First-principles data

crystal, symmetry, functional, electronic density of states near the Fermi level (within about 0.4 eV) [states/eV per atom]
tetragonal PdCoY2C, No. 123, r²SCAN, 0.458